Simulation summary

- silicon, osmium interstitial, charge 0, spin 1, about Td symmetry, nucleus: Si with 4 Si at 2.35 to 2.39 Å and 1 Os at 2.71 Å, 2.71 Å from the atom with the most spin, mean of 6 alike: r2SCAN on HSE06 geometries (remark: rough, as it's sensitive to the k-mesh; the isotropic part lacks core polarization) ²⁹Si isotropic hyperfine coupling constant 8.10 MHz, ²⁹Si anisotropic HFCC A_aniso (A∥ = A_iso + 2A_aniso) 0.66 MHz